Simulation summary

1. gas-phase dissociative electron attachment e⁻ + HfCp(OH) → HfCp⁻ + OH: CCSD(T)//ωB97X-D3(BJ) (remark: not checked against measurements; spin-contaminated) thermochemical threshold at 0 K 5.25 eV
2. the gas-phase dissociative ionization e⁻ + TiCl3(OMe) → TiCl2(OMe) + Cl⁺ + 2 e⁻: r2SCAN-D4//ωB97X-D3(BJ) (remark: not checked against measurements) thermochemical threshold at 0 K 17.31 eV
3. the gas-phase ion-pair formation e⁻ + LiH → Li⁺ + H⁻ + e⁻: r2SCAN-D4//ωB97X-D3(BJ) (remark: not checked against measurements) thermochemical threshold at 0 K 6.99 eV
4. the gas-phase ion-pair formation e⁻ + AlMe(Me-amd) → Al(Me-amd)⁺ + CH3⁻ + e⁻, Me-amd: N,N'-dimethylacetamidinato: CCSD(T)//ωB97X-D3(BJ) (remark: not checked against measurements) thermochemical threshold at 0 K 8.58 eV
5. F atom elimination from VOF upon gas-phase electron capture to leave the VO⁻ anion: PBE0-D3(BJ)//ωB97X-D3(BJ) (remark: not checked against measurements) thermochemical threshold at 0 K 4.54 eV
6. Rh(PF3)⁻ formation by electron attachment to gas-phase RhCl(PF3) with loss of a neutral chlorine atom: B2GP-PLYP-D3(BJ)//ωB97X-D3(BJ) (remark: not checked against measurements; a ground state's spin is unsure) thermochemical threshold at 0 K 1.31 eV
7. the gas-phase dissociative ionization e⁻ + Si(SiMe3)Cl2 → Si(SiMe3)Cl⁺ + Cl + 2 e⁻: B2GP-PLYP-D3(BJ)//ωB97X-D3(BJ) (remark: not checked against measurements) thermochemical threshold at 0 K 11.03 eV
8. appearance of Ir⁺ from gas-phase IrI under electron impact (co-products: I + 2 e⁻): ωB97M-V//ωB97X-D3(BJ) (remark: not checked against measurements; includes a large, rough spin-orbit shift; a ground state's spin is unsure) thermochemical threshold at 0 K 11.44 eV
9. the gas-phase dissociative ionization e⁻ + MgEt2 → MgEt⁺ + C2H5 + 2 e⁻: B2GP-PLYP-D3(BJ)//ωB97X-D3(BJ) (remark: not checked against measurements) thermochemical threshold at 0 K 8.66 eV
10. electron-induced loss of a singly charged chlorine cation from gas-phase InCl<sub>2</sub>(NH<sub>3</sub>) leaving neutral InCl(NH<sub>3</sub>) and 2 free electrons: PBE0-D3(BJ)//ωB97X-D3(BJ) (remark: not checked against measurements) thermochemical threshold at 0 K 15.32 eV
11. the gas-phase dissociative electron attachment e⁻ + Sb(vinyl)Cl2 → Sb(vinyl)Cl⁻ + Cl: PBE0-D3(BJ)//ωB97X-D3(BJ) (remark: not checked against measurements) thermochemical threshold at 0 K 1.77 eV
12. the gas-phase dissociative electron attachment e⁻ + MeOH → OCH3⁻ + H, parent molecule: methanol: PBE0-D3(BJ)//ωB97X-D3(BJ) (remark: not checked against measurements) thermochemical threshold at 0 K 2.82 eV
13. electron-attachment-induced cleavage of vapor-phase TiF<sub>4</sub>(CO) into neutral TiF<sub>3</sub>(CO) and the atomic fluorine anion: B2GP-PLYP-D3(BJ)//ωB97X-D3(BJ) (remark: not checked against measurements) thermochemical threshold at 0 K 2.21 eV
14. electron-impact cracking of WF<sub>4</sub>Cl gas to WF<sub>3</sub>Cl⁺ + F + 2e⁻: PBE0-D3(BJ)//ωB97X-D3(BJ) (remark: not checked against measurements) thermochemical threshold at 0 K 13.25 eV
15. the gas-phase dissociative electron attachment e⁻ + InMe(OH)2 → InMe(OH)⁻ + OH: PBE0-D3(BJ)//ωB97X-D3(BJ) (remark: not checked against measurements) thermochemical threshold at 0 K 2.03 eV
16. electron-attachment-induced cleavage of vapor-phase ReCl<sub>3</sub> into neutral ReCl<sub>2</sub> and the atomic chlorine anion: CCSD(T)//ωB97X-D3(BJ) (remark: not checked against measurements) thermochemical threshold at 0 K -0.38 eV
17. Br atom elimination from MoBr<sub>2</sub>(CO) upon gas-phase electron capture to leave the MoBr(CO)⁻ anion: r2SCAN-D4//ωB97X-D3(BJ) (remark: not checked against measurements) thermochemical threshold at 0 K 1.48 eV
18. gas-phase dissociative ionization e⁻ + SiMe3(NEtMe) → SiMe2(NEtMe)⁺ + CH3 + 2 e⁻: ωB97M-V//ωB97X-D3(BJ) (remark: not checked against measurements) thermochemical threshold at 0 K 9.19 eV
19. gas-phase dissociative ionization e⁻ + Ir(hfac)(C2H4)2 → Ir(hfac)(C2H4)⁺ + C2H4 + 2 e⁻, hfac: hexafluoroacetylacetonato: r2SCAN-D4//ωB97X-D3(BJ) (remark: not checked against measurements) thermochemical threshold at 0 K 10.18 eV
20. gas-phase NH<sub>2</sub>⁺ formation via e⁻ + HfF<sub>3</sub>(NH<sub>2</sub>) → HfF<sub>3</sub> + NH<sub>2</sub>⁺ + 2e⁻: PBE0-D3(BJ)//ωB97X-D3(BJ) (remark: not checked against measurements) thermochemical threshold at 0 K 15.60 eV
21. the gas-phase ion-pair formation e⁻ + TiCpMe3 → TiCpMe2⁺ + CH3⁻ + e⁻: r2SCAN-D4//ωB97X-D3(BJ) (remark: not checked against measurements) thermochemical threshold at 0 K 8.96 eV
22. the gas-phase dissociative electron attachment e⁻ + GeCl(OH)3 → Ge(OH)3 + Cl⁻: ωB97M-V//ωB97X-D3(BJ) (remark: not checked against measurements) thermochemical threshold at 0 K 0.51 eV
23. the gas-phase ion-pair formation e⁻ + RuF3Cl → RuF3⁺ + Cl⁻ + e⁻: r2SCAN-D4//ωB97X-D3(BJ) (remark: not checked against measurements; a ground state's spin is unsure) thermochemical threshold at 0 K 9.69 eV
24. the gas-phase dissociative ionization e⁻ + BH(PH3) → B(PH3)⁺ + H + 2 e⁻: ωB97M-V//ωB97X-D3(BJ) (remark: not checked against measurements) thermochemical threshold at 0 K 10.58 eV